A Ga atom (bonded to 1 H at 1.90 Å and 4 N at 1.93 to 2.02 Å; bonded to the added H; 3.3 Å into the Al0.25Ga0.75N from the interface at the metal face (0001) of Al0.25Ga0.75N) at interstitial H (charge -1; 2.6 Å into the Al0.25Ga0.75N from the interface at the metal face (0001) of Al0.25Ga0.75N) in a stack of Si3N4 on the polar faces of Al0.25Ga0.75N was studied in HSE (remark: one small model of the interface), where its ground-state IAO charge of Ga equals 0.84 e.

Within HSE, a Ga atom (bonded to 4 O at 1.91 to 2.08 Å and 1 N at 2.04 Å; bonded to the added N; 1.0 Å into the amorphous In3GaZn2O8 from the interface) at an O vacancy with added N (charge +1; 0.1 Å into the amorphous In3GaZn2O8 from the interface) in a stack of amorphous Al2O3 on amorphous In3GaZn2O8 (remark: one small model of the interface) is found to have a ground-state IAO charge of Ga of 1.03 e.